1. Li₂GeS₃ (lithium metathiogermanate) (Imm2, no. 44): DFT (PBEsol) volume 19.8 Å³/atom
2. Fe₈Ir (I4/mmm, no. 139): HSE06 hybrid DFT density of states within about 0.4 eV of the Fermi level 0.503 states/eV per atom, spin polarisation near the Fermi level -60.20 %, largest spin moment on one atom 3.047 μB
3. stannite CdCu₂SiTe₄ (I4̄2m, no. 121): evGW0@r2SCAN calculated widest gap near the Fermi level 0.864 eV, calculated gap between filled and empty levels 0.864 eV
4. YHf2Zr3N6 (C2/m), (100) surface, 13.7 Å film: HISS calculated band gap 0.00 eV
5. Zn2SnAs3 (Cc), neutral Zn vacancy (site 1 of 2), 36-atom cell, from the pure elements: HSE06 hybrid DFT (remark: doubtful: it includes the strain energy of another functional's geometry) formation energy -0.08 eV
6. ZrCu₂S₃ (P2₁/m, no. 11): r2SCAN+D3(BJ) volume 18.9 Å³/atom
7. Sn4Hf3ZrS12 (Pm): r2SCAN meta-GGA volume 24.7 Å³/atom
8. InAu2Sb (P4/mmm), (110) surface, 11.2 Å film: PBEsol+D3(BJ) density of states within about 0.2 eV of the Fermi level 0.410 states/eV per atom
9. Sn₂MgO₃ (C2/m, no. 12): DFT-LDA formation energy -1.96 eV/atom
10. Ag4Al2Ga (Pm): PET-MAD-S 1.6 (machine-learned potential) transverse speed of sound in a polycrystal 1.790 km/s, elastic Debye temperature 234.7 K
11. AlCuSTe (I2₁2₁2₁, no. 24), Cl(S), 1/8 substitution: PBEsol+D3(BJ) (remark: doubtful: it includes the strain energy of another functional's geometry) substitution energy 1.63 eV
12. Zn₁₁MgY (C2/m, no. 12), middle one of the dopant pairs: HSE06 hybrid DFT density of states within about 0.4 eV of the Fermi level 0.196 states/eV per atom
13. AgLuTe₂ (P3̄m1, no. 164): r2SCAN+SOC volume 28.0 Å³/atom
14. InCrHf₂ (P4/mmm, no. 123), (110) surface, 6.9-Å-thick slab: PBEsol+SOC work function 4.42 eV
15. TlNiGaF6 (P312), neutral F vacancy, 27-atom cell, from the pure elements: HSE06 hybrid DFT formation energy 5.31 eV
16. AgNaO (Cmme, no. 67), Co(Ag), 1/8 substitution: DFT-LDA (remark: doubtful) calculated widest gap near the Fermi level 0.456 eV
17. CuCsS (Cmcm, no. 63), neutral S(Cu), 36-atom simulation cell: DD-r2SCANH (remark: doubtful) net spin moment of the cell 1 μB
18. VHfS₂Se₂ (Cm, no. 8), 2D sheet, thickness 1 layer: r2SCAN+D3(BJ)-ATM density of states within about 0.2 eV of the Fermi level 0.258 states/eV per atom, spin polarisation near the Fermi level 64.54 %, largest spin moment on one atom 1.343 μB
19. Zn₅CuHf₆ (Immm, no. 71), (001) surface, 20.7-Å-thick slab: r2SCAN+SOC work function 4.38 eV
20. MnFe5Co6 (Immm): r2SCAN+rVV10 density of states within about 0.4 eV of the Fermi level 0.259 states/eV per atom, spin polarisation near the Fermi level 5.89 %, largest spin moment on one atom 3.441 μB
21. L12 Rh₃Ti, Pd(Rh), 1/24 substitution: mBEEF (remark: doubtful: it includes the strain energy of another functional's geometry) substitution energy 0.02 eV
22. MnBaAs₂O₈ (C2/m, no. 12), (100) surface, 8.1-Å-thick slab: r2SCAN+rVV10 (remark: not the ground state) largest spin moment on one atom 2.218 μB
23. InPt₄La₂Si₃ (P4̄m2, no. 115): r2SCAN meta-GGA density of states within about 0.4 eV of the Fermi level 0.488 states/eV per atom
24. Mg₃BN₃ (magnesium boron nitride) (P4/mmm, no. 123), (110) surface, 4.4-Å-thick slab: HISS calculated smallest direct gap 2.844 eV
25. AlIr₂Mg₂ (Immm, no. 71), (100) surface, 5.8-Å-thick slab: r2SCAN meta-GGA mean distance to the nearest neighbour 2.554 Å, distance between the film's outermost nuclei 3.893 Å, shortest distance between two atoms 2.429 Å
26. AlZn₃Ag₁₂ (P4/mmm, no. 123), neutral Al(Ag) (site 5 of 5), 32-atom simulation cell: r2SCAN meta-GGA mean outward shift of the defect site's first shell of neighbours -0.025 Å, largest shift of a host atom 0.098 Å
27. Fe₄ZrP₂ (P4₂/mnm, no. 136), As(P), 1/8 substitution: r2SCAN meta-GGA density of states within about 0.4 eV of the Fermi level 0.684 states/eV per atom, spin polarisation near the Fermi level -18.04 %, net spin moment of the cell 30.44 μB, largest spin moment on one atom 2.037 μB
28. NbYSi (I4/mmm, no. 139): r2SCAN meta-GGA calculated band gap 0.00 eV
29. LiCa2NTe (P4/mmm), Co substituting for Li, 1 in 6: LC-ωPBE (remark: doubtful: the moment doesn't fit the electron count, so bands are partly filled on this k-mesh) calculated gap between filled and empty levels 0.000 eV, net spin moment of the cell 2.25 μB, largest spin moment on one atom 2.053 μB
30. TiIrO4, (110) film, about 9 Å thick ({100} on the underlying tetragonal axes), with Se for the outermost O: HSE06 hybrid DFT density of states within about 0.2 eV of the Fermi level 0.256 states/eV per atom
31. SnSc₂MgO₆ (R3, no. 146): r2SCAN meta-GGA lattice constant a 5.294 Å, lattice constant c 14.20 Å
32. Mg₂C₃ (magnesium sesquicarbide) (C2/m, no. 12), (010) surface, 11.6-Å-thick slab: r2SCAN meta-GGA calculated band gap 2.07 eV